DFT results

Formula & Case & Functional & Remark & Result \\
\hline
near-interface V_Si in a SiO2/Si0.75Ge0.25(001) stack (Si0.75Ge0.25 strained to Si) & at a depth of 3.3 Å in the Si0.75Ge0.25 from interface 2, with 1 Ge + 3 Si as nearest neighbors & HSE06 & one site in one model; a metastable level; the defect moves or rebonds away from this site; a nearby site is lower; a lower state of another sort isn't counted; not converged with the cell's size; this method missed its lab check & E(+2/+1) − EV, with EV of Si0.75Ge0.25 0.03 eV; trap depth below the Si0.75Ge0.25 conduction band edge, +2/+1 transition 0.89 eV; Fermi level above the amorphous SiO2 VBM at which charge states +2 and +1 have equal formation energy 4.43 eV; (+2/+1) charge transition level below the CBM of amorphous SiO2 3.05 eV \\
rutile TiO2 with 2 In for Ti and 1 O vacancy in 12 formula units & lowest arrangement found, stress-free, space group Pm, the ideal rutile cell's axes a ≤ b & PBEsol & the same calculation in r2SCAN+rVV10 missed its lab check; the rutile cell can't hold a distortion that may lower it; the cell is polar, so this may be a frozen ferroelectric's response; undoped rutile TiO2 comes out much too soft & soft-mode frequency ωs in the a direction 192 cm-1; frequency of the soft mode polarized along b 192 cm-1; ω_soft (E ∥ c) 71 cm-1; relative weight of the soft mode in the phonon part of the permittivity (E ∥ a) 0.10; soft-mode share of the b-axis lattice permittivity 0.10; fractional soft-mode contribution to ε_ion along c 0.27 \\
clean MgO(100) & etch step *Mg + *OH + HBr(g) → *Mg-Br + H2O(g) (HBr turning OH into H2O; once the site has reacted with 1 HBr), A_cell = 1.41 nm² & r2SCAN+rVV10 & not checked against measurements & initial-state adsorption energy Ead (negative for binding) -0.70 eV; reaction energy from separated reactants to separated products 0.57 eV; reaction energy before product desorption (relative to isolated reactants) 0.28 eV; desorption energy E_des of the volatile product 0.28 eV \\
monoclinic zirconium oxide & niobium-hydrogen pair (Nb_{Zr}–H_{i}), q = -1, point group C1 & PBEsol at r2SCAN's lattice & - & H-Nb bond distance at the defect site 1.802 angstrom \\
reaction 1/2 [RhCl(PF3)2]2(g) + 1/2 H2(g) → Rh(s) + 2 PF3(g) + HCl(g) & - & CCSD(T) with measured sublimation enthalpies & - & ΔH(298 K) of reaction 0.93 eV \\
amorphous phase of In-Ga-Zn-O with 4:2:3 cation stoichiometry & O atom (bonded to 2 In and 2 Ga; to 2 In and 1 Ga without the defect; 3.70 Å from the defect) at an O vacancy (charge +2; the missing O was bonded to 1 In, 1 Ga and 1 Zn; nearest metals Zn at 2.0 Å, Ga at 2.5 Å, In at 2.5 Å, Zn at 3.2 Å and Ga at 3.6 Å) & r²SCAN & such values missed their lab check; a learned potential made the glass & ¹⁷O quadrupolar coupling constant C_Q 2.43 MHz; EFG asymmetry parameter η 0.65 \\
a-Al2O3 & reaction Al-O + HF → Al-F + H-O of one molecule with one Al-O bond, a single 1.68 Å bond, picked for its low product energy, between the attacked Al (bound to 4 O) and the leaving O (bound to 2 Al, bond angle 125°) & r2SCAN+rVV10 & this method missed its lab check on reaction energies; a learned potential made the glass; other bonds change too; the search is unsure in glasses with a metal; the molecule falls apart with no barrier; the attacked bond doesn't fully break & Gibbs free energy of reaction at 25 °C with each gas at 1 bar -1.04 eV; Gibbs free energy of reaction at 400 °C with each gas at 1 bar -0.44 eV; Gibbs free energy of reaction at 900 °C with each gas at 1 bar 0.34 eV \\
Sn-N bond-breaking reaction in wet etching of an oxidized tin nitride surface (modeled as the cluster Sn(OH)3-NHSn(OH)3) by aqueous HCl & route starting with metal binding of the new group, in 1 M pre-associated etchant with 3 extra explicit solvent waters & LC-ωPBE-D3(BJ)/SMD//B3LYP-D4 & this method missed its lab check; includes the metal's uptake of water; the metal may hold too few waters; forms with a further bridge, which can be much lower, were left out & free energy of the pre-reaction complex with respect to the isolated reactants at 25 °C -106.4 kJ/mol; G(TS1) − G(separated reactants) for Sn–Cl formation at 25 °C -85.6 kJ/mol; ΔG(INT) relative to isolated reactants (bond unbroken, new metal-bound group other than H₂O, T = 25 °C) -126.3 kJ/mol; free energy of the second transition state (Sn–N bond breaking) relative to the isolated reactants at 25 °C -72.7 kJ/mol; Gibbs energy ΔG of the post-reactive complex relative to the reactants at infinite separation (25 °C) -124.4 kJ/mol \\